First-principles data

r2SCAN + SOC gives n-type carriers in ThNBr (space group P4/nmm) a thermopower at 300 K for a doping level of 1e+18 cm⁻³ of -451 μV/K, a thermopower at 300 K for a doping level of 1e+19 cm⁻³ of -257 μV/K, a thermopower at 300 K for a doping level of 1e+20 cm⁻³ of -96 μV/K and a thermopower at 300 K for a doping level of 1e+21 cm⁻³ of -21 μV/K.